Calculations on Hf4BN2 in R-3m with DFT-r2SCAN yield a net magnetic moment μ of 0.00 Bohr magnetons per atom. With DFT-r2SCAN, we obtain for cubic Laves phase W$_2$Hf a net magnetic moment μ of 0.00 Bohr magnetons per atom. Calculations on Ga$_{16}$Rh$_7$Zr$_6$ in Fm$\bar{3}$m with DFT-r2SCAN yield a net magnetic moment μ of 0.00 Bohr magnetons per atom. With r2SCAN+rVV10, we obtain for BaNaI$_3$ in P2$_1$/c a net magnetic moment μ of 0.00 Bohr magnetons per atom. With DFT-r2SCAN, we obtain for V$_2$C (divanadium carbide) in P$\bar{3}$m1 a net magnetic moment μ of 0.00 Bohr magnetons per atom. With DFT-r2SCAN, we obtain for Al$_3$Pd$_2$Ti in P$\bar{3}$m1 a net magnetic moment μ of 0.00 Bohr magnetons per atom. With r2SCAN+rVV10, we obtain for CaZn2O3 in Immm a net magnetic moment μ of 0.00 Bohr magnetons per atom. With r2SCAN+rVV10, we obtain for In$_2$SrI$_8$ in C2/m a net magnetic moment μ of 0.00 Bohr magnetons per atom.